- NiFe intermetallic in Cmmm, Cu at the Fe position (CuFe) (site 1 of 2), 1 of 18 replaced: PBE DOS near E$_F$ (about ±0.4 eV) 0.895 states/eV per atom, electron spin polarization in an energy window around E$_F$ -53.74 %, net μ$_{spin}$ per cell 57.13 μB, largest local spin magnetic moment μ$_{spin}$ 2.744 μB
- Bi$_5$SbAs$_6$ in Cm: PBE DOS near E$_F$ (about ±0.4 eV) 0.216 states/eV per atom, mixing energy relative to SbAs and BiAs in the C2/m structure 1.211 meV/atom